Simulation summary

Formula & Symmetry & System & Functional & Workfunction [eV] \\
\hline
NbW$_2$(100) slab & Fmmm, no. 69 & 6.4 Å film & PBE & 4.1 \\